DFT results

| Compound | Case | Theory | Remark | Quadrupole coupling C_Q of ¹⁷O [MHz] |
|---|---|---|---|---|
| amorphous InGaZnO4 cooled from the melt at 3 K/ps | O atom (bonded to 2 In, 1 Ga and 1 Zn at 1.87 to 2.52 Å), defect-free, melt-quenched sample 4 | r2SCAN with semicore states | such values missed their lab check; a learned potential made the glass | -2.62 |